[optB86b-vdW] V4Mo3W (#69) (remark: doubtful: it includes the strain energy of another functional's geometry): VMo–VW mixing energy (Cmmm endmembers as reference) = 1.180 meV atom⁻¹